Calculated properties

Calculations on orthorhombic Hf2Ni3P3 (Pnma) with DFT (r2SCAN) yield a stiffness matrix element C44 of 96.2 GPa, a stiffness matrix element C55 of 87.2 GPa and a stiffness matrix element C66 of 131 GPa.
Calculations on Sr2GaIrO6 (P21/c) with DFT (r2SCAN) yield a stiffness matrix element C46 of -3.7 GPa.